Computed values

| crystal | symmetry | case | functional | remark | result |
|---|---|---|---|---|---|
| β-Si3N4 | P63/m | B on Si's site, charge -1, Cs symmetry, local vibrational mode: the 3rd highest of 3, mostly of atoms other than the defect's B, in a phonon gap | RPBE at r2SCAN's lattice | its lab check passed, but had no case like this; may lie within the host's longitudinal optical band | harmonic frequency 792 cm⁻¹ |
| amorphous Al$_2$O$_3$ with a surface fluorine density of 7.2 nm⁻² | - | F atom (bonded to Si) of intact adsorbed SiF4, coverage 0.90 × 10¹⁴ cm⁻² | HSE06 ΔSCF on r2SCAN+rVV10 geometries | its lab check passed, but had no case like this; one small patch, and a learned potential made the glass; the surface is metastable, as it has a lower form; at best metastable, as a reacted form is lower; a bond of the surface opens | F 1s binding energy (referenced to the vacuum level of the adsorbate-free surface, calibrated to one measured line) 693.30 eV |
| Mo$_3$Si | Pm$\bar{3}$n | oxygen hopping between interstitial positions, exposed to H$_2$O and H$_2$ at 1 bar each, extrapolated from infinite dilution, ignoring compound formation | r2SCAN + harmonic transition-state theory | not checked against measurements | log₁₀[Φ/(atoms m⁻¹ s⁻¹)] at 100 °C -30.4; log₁₀[Φ/(atoms m⁻¹ s⁻¹)] at 400 °C -7.7; log₁₀[Φ/(atoms m⁻¹ s⁻¹)] at 800 °C 2.9 |
| amorphous In-Ga-Zn oxide (In:Ga:Zn = 3:1:1) | - | In atom (neighbours O at 2.07, 2.12 and 2.15 Å; nearest metal Ga at 3.15 Å; 1.52 Å from the defect) with the most spin in its sphere at an O vacancy (charge +1; the missing O was bonded to 2 In and 1 Zn; nearest metals In at 1.5 Å, In at 2.5 Å, Zn at 2.7 Å, Ga at 3.2 Å and In at 3.5 Å) | r2SCAN | not checked against measurements; a learned potential made the glass; this method's Ga and In couplings were 30 to 70% too small in two measured radicals; the isotropic part lacks core polarization; this form is never the stable one in HSE06 | Fermi contact term for ¹¹⁵In 6395 MHz; A$_{min}$(¹¹⁵In) (hyperfine principal value of smallest magnitude) 6293 MHz; intermediate-magnitude principal value of the ¹¹⁵In hyperfine tensor 6298 MHz; ¹¹⁵In hyperfine interaction along the principal axis of strongest coupling 6595 MHz |
| Ta in place of one Co atom 0.2 Å below the Al/Co-terminated CoAl(110) surface | - | - | rev-vdW-DF2 | this method missed its lab check on pure metals | ΔE for host + Ta(s) → host with Ta replacing one Co + Co(s, ferromagnetic) 1.51 eV |
| clean TiO$_2$ anatase (101) | - | ordered monolayer of the phosphonic acid C11H25O4P (R-PO(OH)2 → RPO3H* + H*, R = 11-hydroxyundecyl, H* on a surface anion), packing density 2.58 molecules/nm², 1 per supercell | rev-vdW-DF2 | - | gauche defect count of the molecular tails 0 per cell; average number of bonds anchoring the adsorbate to the surface 2 per molecule; average distance from the adsorbate's O to the surface Ti atoms it is bonded to 2.01 Å |
| bare (110) face of molybdenum | - | full inhibitor layer of FC6H4NH2 (bound by FC6H4NH2 → C6H5NF* + ½ H2), lateral cell area 1.54 nm², 2.6 molecules per square nanometre | r2SCAN+rVV10 | the full layer is bonded otherwise than a lone molecule | average length of the N–Mo bonds anchoring the molecules to the surface 2.19 Å; average length of the C–Mo bonds anchoring the molecules to the surface 2.41 Å; mean fragment charge (Bader) for the largest adsorbed piece of a molecule -1.64 e; difference in cell dipole moment, inhibited minus uninhibited surface (positive if its positive end points outward) 0.87 e Å |
| gas-phase reaction Sr(OH)2 → Sr(OH) + OH | - | - | a collision-limit estimate on ωB97M-V//PBE0-D3(BJ) | not checked against measurements | log₁₀ of the upper-bound high-pressure-limit rate coefficient in s⁻¹ at 200 °C -31.7; log₁₀ of the upper-bound high-pressure-limit rate coefficient in s⁻¹ at 300 °C -23.2; log₁₀ of the upper-bound high-pressure-limit rate coefficient in s⁻¹ at 400 °C -17.3 |
| polar orthorhombic (Pca21) ZrO2 with Ca on 3.12% of the cation sites and compensating vacancies on 1.56% of the O sites | - | (111) film at -3% biaxial strain, one quasi-random Zr31CaO63 cell, uniform polarization reversal with oxygen crossing the cation planes, through Pbcm | PBEsol | the same calculation in r2SCAN+rVV10 missed its lab check; real films switch at far lower fields | intrinsic coercive field from max. dE/dP along the path, forward switching 13.0 MV/cm; E$_c$,int from the path's maximum slope, backward direction 15.9 MV/cm |
| gaseous OsO3 | - | - | PBE0-D3(BJ) | - | μ 0.00 D; energy of the highest-lying occupied molecular orbital -9.09 eV; computed E$_{LUMO}$ − E$_{HOMO}$ 4.77 eV; zero point energy 23.7 kJ mol⁻¹; S°_298 289 J/(mol K); harmonic wavenumber of the strongest infrared band 1039 cm⁻¹ |
| Ir(111) slab with a p(2×2) array of O adatoms in threefold fcc positions (¼ monolayer) | - | C atom (bonded to 2 H, C and Al; one of 3 alike) of intact adsorbed AlEt3, coverage 0.98 × 10¹⁴ cm⁻² | RPBE ΔSCF on r2SCAN+rVV10 geometries | its lab check passed, but had no case like this; at best metastable, as a reacted form is lower | carbon 1s electron binding energy below the Fermi level after calibration against a single experimental peak 282.66 eV |
| fcc Rh(100) capped with a thin melt-quenched Rh$_2$O$_3$ layer | - | layer loading 43 atoms per square nanometre, mean of 2 model structures, 116 Å² cell in plane | PBEsol + Boltzmann transport | the same calculation in r2SCAN missed its lab check; a learned potential made the layer | diffuse scattering fraction 1 - p (0 for specular scattering) 0.867; surface-scattering contribution to the resistivity–thickness product per surface, thick-film limit 5.81 μΩ cm nm |
| non-crystalline Ga$_2$O$_3$ | - | Ga atom (neighbours O at 1.81, 1.83, 1.85 and 1.86 Å; nearest metal Ga at 3.02 Å; 4.39 Å from the defect) at an O vacancy (charge +1; the missing O was bonded to 3 Ga; nearest metals Ga at 1.7 Å, Ga at 2.0 Å, Ga at 2.3 Å, Ga at 3.1 Å and Ga at 3.6 Å) | HSE06 on r2SCAN geometries | a learned potential made the glass; this form is never the stable one in HSE06 | s-orbital spin population in the atom's PAW sphere 0.003 electrons; p spin population ρ$_p$ inside the atom's PAW sphere 0.004 electrons; d-projected spin population within the atomic PAW sphere 0.001 electrons |
| SiI3⁺ + F + 2e⁻ channel in electron ionization of gaseous SiFI3 | - | - | B2GP-PLYP-D3(BJ)//ωB97X-D3(BJ) | not checked against measurements | thermochemical onset at 0 K 13.22 eV |
| bulk In2O3 | Ia-3 | etch reaction 1/2 In2O3(s) + 3 HCl(g) + 2 PMe3(g) → InCl3(PMe3)2(g) + 1.5 H2O(g) | r2SCAN+rVV10 | - | net reaction energy per atom removed -2.72 eV |
| CH4 adsorbed on bare Si(100), with buckled dimers (p(2×2)) | - | coverage 0.85 per nm², intact | RPBE-D3//r2SCAN+rVV10 | the same calculation in r2SCAN+rVV10 missed its lab check | E$_{ads}$ (negative for stable adsorption) -0.17 eV |
| a-InGaZnO$_4$ obtained at a quenching rate of 3 K ps⁻¹ | - | O atom (bonded to 2 In and 1 Ga; 2.87 Å from the defect) at an O vacancy (charge +2; the missing O was bonded to 2 Ga and 2 Zn; nearest metals Ga at 2.1 Å, Zn at 2.2 Å, Zn at 2.3 Å, Ga at 2.3 Å and In at 3.4 Å) | LAK on r2SCAN geometries | such values missed their lab check; a learned potential made the glass | ¹⁷O NMR quadrupolar coupling parameter C_Q 4.20 MHz |
| amorphous phase of In-Ga-Zn-O with 1:1:4 cation stoichiometry | - | Zn atom (bonded to 3 O; 3.84 Å from the defect) at an O vacancy (charge +2; the missing O was bonded to 1 In, 1 Ga and 1 Zn; nearest metals In at 2.3 Å, Zn at 2.5 Å, Ga at 2.7 Å, In at 3.4 Å and In at 3.5 Å) | HSE06 on r2SCAN geometries | such values missed their lab check; a learned potential made the glass | C_Q (e²qQ/h) of ⁶⁷Zn 53.3 MHz |
| gas-phase dissociative ionization e⁻ + AlMe2(NSi2H6) → AlMe(NSi2H6) + CH3⁺ + 2 e⁻ | - | - | r2SCAN-D4//ωB97X-D3(BJ) | not checked against measurements | thermochemical onset at 0 K 13.43 eV |
| the gas-phase dissociative ionization e⁻ + MoO2(OiPr) → MoO(OiPr) + O⁺ + 2 e⁻ | - | - | ωB97M-V//ωB97X-D3(BJ) | not checked against measurements | thermochemical onset at 0 K 19.99 eV |
| gas-phase dissociative electron attachment e⁻ + B(SiMe3)Cl2 → B(SiMe3)Cl + Cl⁻ | - | - | CCSD(T)//ωB97X-D3(BJ) | not checked against measurements | thermochemical onset at 0 K 1.55 eV |
| amorphous In-Ga-Zn oxide (In:Ga:Zn = 10:1:1) | - | O atom (bonded to 4 In; 3.32 Å from the defect) at interstitial H (charge +1; as a hydroxyl; nearest metals In at 2.5 Å, In at 2.6 Å, In at 2.8 Å, In at 2.9 Å and In at 2.9 Å) | LAK on r2SCAN geometries | such values missed their lab check; a learned potential made the glass; the structure isn't a minimum in HSE06; includes a lasting rearrangement of the glass | ¹⁷O NMR quadrupolar coupling parameter C_Q -2.66 MHz |
| CoSi2 | Fm-3m | slip by 1/2[1-10] on (111), between atomic planes 1.54 Å apart, under 3% compressive strain along the plane's normal, counting the work against that constant stress | PBEsol on r2SCAN geometries | not checked against measurements | unstable stacking fault energy γ$_{usf}$ with in-plane relaxation also allowed 1195 mJ/m² |
| the gas-phase dissociative ionization e⁻ + LuBr → Lu⁺ + Br + 2 e⁻ | - | - | PBE0-D3(BJ)//ωB97X-D3(BJ) | not checked against measurements; includes a large, rough spin-orbit shift | thermochemical onset at 0 K 10.38 eV |